Calculated properties

Si [Fd-3m], Zr on Si's site at the Frank partial of interstitial type, Burgers vector 1/3⟨111⟩, line along ⟨110⟩, fault plane (111), core structure: 5/7 ring, with every atom fourfold, one defect per 15.4 Å of line
functional: r²SCAN
remark: this method missed its lab check
segregation energy to the dislocation with E$_{F}$ at VBM + 0.16 eV, sign chosen so that positive means attraction: 2.22 eV
segregation energy to the dislocation with E$_{F}$ at VBM + 0.42 eV, sign chosen so that positive means attraction: 2.22 eV

silicon carbide (SiC) [P6$_{3}$mc, no. 186], S_C at the C core of the basal-plane 90° Shockley partial dislocation, 4H polytype, Burgers vector 1/3⟨1-100⟩, line along ⟨11-20⟩, glide plane (0001), core structure: glide set, with the single-period reconstruction, one defect per 12.3 Å of line
functional: dielectric-dependent r2SCAN hybrid on r2SCAN geometries
remark: the same calculation in r2SCAN missed its lab check in Si; the clean core has a lower form, which was corrected for
binding energy to the dislocation (positive = attractive) for a mid-gap Fermi level, charge state +1 at the core and +2 in the bulk: 1.79 eV

GaAs [F-43m], Mg on Ga's site at the Ga core of the Frank partial of vacancy type, Burgers vector 1/3⟨111⟩, line along ⟨110⟩, fault plane (111), lowest core structure found, one defect per 16.0 Å of line
functional: r²SCAN
remark: this method missed its lab check in Si; includes the potential of a charged line, which depends on the cell
E$_{b}$ to the dislocation (q = -1, E$_{b}$ > 0 attractive): 0.68 eV